Simulation summary

Q: What does r2SCAN give for CaMg3Se4 (No. 221)?
A: The heat of formation is -1.62 eV/atom.